Computed values

titanium monosilicide (TiSi) in Pnma, orthorhombic, Co diffusing by the vacancy mechanism, on the Ti site, paired with a V_Ti, axes b < c < a, rich limits from the pure elements or spontaneous vacancy formation, competing phases ignored; optB86b-vdW on r2SCAN geometries (remark: the same calculation in r2SCAN missed its lab check; diffusion in real samples may be far faster); diffusion activation energy at the equilibrium vacancy concentration under Ti-rich conditions 5.99 eV; diffusion activation energy at the equilibrium vacancy concentration under Si-rich conditions 4.44 eV
HfC in Fm-3m, Si migration by the vacancy mechanism, on Hf's site, paired with a vacancy of Hf, rich limits set by the pure elements or spontaneous vacancies, ignoring other compounds; DFT-r2SCAN (remark: this method missed its lab check; a lower path may be missing; diffusion in real samples may be far faster); diffusion activation energy at the equilibrium vacancy concentration under Hf-rich conditions 10.50 eV; diffusion activation energy at the equilibrium vacancy concentration under C-rich conditions 9.06 eV
elemental silver (Ag) in Fm-3m, cubic, Ca diffusing by the vacancy mechanism, occupying the Ag lattice site, associated with a missing Ag atom; PBEsol on r2SCAN geometries (remark: the same calculation in r2SCAN missed its lab check on differences between solutes); diffusion activation energy at the equilibrium vacancy concentration 1.48 eV; diffusion activation energy at constant vacancy concentration 0.49 eV